DFT results

* LaAu4Al3 (P4/mmm): r2SCAN+rVV10 computed electronic band gap 0.00 eV
* Mn4FeRu3Ni4Ga4 (P-43m): HSE06 computed electronic band gap 0.00 eV
* C<sub>4</sub>H<sub>11</sub>NO<sub>2</sub>S (Pmn2<sub>1</sub>), [100], [001] shear strain component = +3.38%: GW (G₀W₀@HSE06) computed electronic band gap 9.37 eV
* MnB4 (Immm), spins 120° spiral: HSE06 computed electronic band gap 0.00 eV
* ordered Mg<sub>0.25</sub>Cd<sub>0.75</sub>S<sub>0.75</sub>Se<sub>0.25</sub> (Pmmm), -0.75% (100) biaxial strain: BEEF-vdW (remark: doubtful: the gap is so narrow that the bands may be crossed or inverted) computed electronic band gap 0.10 eV
* Co1 Ga1 Hf1 Rh1 (F-43m), [110], [001] shear strain component = +2.4%: PBEsol computed electronic band gap 0.00 eV
* Br3 In1 Mg1 (Pnma): r2SCAN+rVV10 computed electronic band gap 2.23 eV
* S2 Se2 Sn1 Zr1, two-dimensional structure: HSEsol computed electronic band gap 0.00 eV